With r2SCAN+D4, we obtain for tetragonal ZnCl2 (P42/nmc, #137) a volumetric mass density of 3.14 g cm⁻³ and a formation energy with respect to competing phases of -748 meV per atom. When ZnCl2 (P42/nmc) is measured, the density is 3.09 g/cm³ (β, calculated from lattice parameters). Calculations on MgTa2O3N2 (C2/m) with r2SCAN yield a volumetric mass density of 8.04 g cm⁻³, a formation energy with respect to competing phases of 176 meV per atom and a cohesion energy of 6.67 eV/atom. With r2SCAN+rVV10, we obtain for hexagonal CaO (P63/mmc, #194) a volumetric mass density of 3.41 g cm⁻³, a formation energy with respect to competing phases of 48 meV per atom and a cohesion energy of 5.76 eV/atom. In the lab, CaO (cubic, Fm-3m) shows a density of 3.34 g/cm³ (298 K) and a cohesive energy of 5.5045 eV per atom (0 K). With r2SCAN, we obtain for tetragonal BaTaMoP2 (I-4m2, #119) a volumetric mass density of 7.37 g cm⁻³, a cohesion energy of 5.37 eV/atom and a DOS at the Fermi level of 0.179 per eV per atom. Calculations on SrCu2As4 (I4/mmm) with r2SCAN yield a volumetric mass density of 5.54 g cm⁻³, a formation energy with respect to competing phases of 133 meV per atom, a cohesion energy of 3.31 eV/atom and a DOS at the Fermi level of 0.35 per eV per atom. Calculations on trigonal CuNBr (P-3m1, #164) with r2SCAN+D4 yield a volumetric mass density of 4.06 g cm⁻³ and a formation energy with respect to competing phases of 11 meV per atom. Calculations on orthorhombic MnFeO4 (Cmmm, #65) with r2SCAN yield a volumetric mass density of 5.40 g cm⁻³, a formation energy with respect to competing phases of 17 meV per atom, a cohesion energy of 4.90 eV/atom and a DOS at the Fermi level of 0.11 per eV per atom. With r2SCAN, we obtain for RaSrHf2O6 (Cmcm) a volumetric mass density of 8.81 g cm⁻³, a formation energy with respect to competing phases of 23 meV per atom and a cohesion energy of 6.89 eV/atom. Calculations on hexagonal Ca2Si2I (P63/mmc, #194) with r2SCAN+rVV10 yield a volumetric mass density of 3.50 g cm⁻³, a formation energy with respect to competing phases of 83 meV per atom, a cohesion energy of 3.96 eV/atom and a DOS at the Fermi level of 0.35 per eV per atom. Calculations on tetragonal K2HCl (P4/mmm, #123) with r2SCAN+rVV10 yield a volumetric mass density of 1.71 g cm⁻³, a formation energy with respect to competing phases of 36 meV per atom and a cohesion energy of 2.64 eV/atom. Calculations on TiTaO4I (Pmm2) with r2SCAN+rVV10 yield a volumetric mass density of 6.15 g cm⁻³, a formation energy with respect to competing phases of 151 meV per atom and a cohesion energy of 6.38 eV/atom. With r2SCAN, we obtain for rhombohedral Mg2OsH6 (R-3, #148) a volumetric mass density of 5.54 g cm⁻³ and a cohesion energy of 3.24 eV/atom. With PBEsol, we obtain for SrPd3Ga2 (P6/mmm) a volumetric mass density of 8.38 g cm⁻³ and a DOS at the Fermi level of 0.18 per eV per atom. Calculations on orthorhombic Ba2Au5Al5 (Amm2, #38) with r2SCAN yield a volumetric mass density of 9.00 g cm⁻³, a formation energy with respect to competing phases of -16 meV per atom, a cohesion energy of 3.95 eV/atom and a DOS at the Fermi level of 0.31 per eV per atom. Calculations on Cs2AgBiCl6 double perovskite (Fm-3m, #225) with r2SCAN+rVV10 yield a volumetric mass density of 4.29 g cm⁻³, a formation energy with respect to competing phases of -18 meV per atom and a cohesion energy of 3.16 eV/atom. With r2SCAN, we obtain for tetragonal Li7BaZn (P4/mmm, #123) a volumetric mass density of 1.88 g cm⁻³, a formation energy with respect to competing phases of 41 meV per atom, a cohesion energy of 1.62 eV/atom and a DOS at the Fermi level of 0.53 per eV per atom.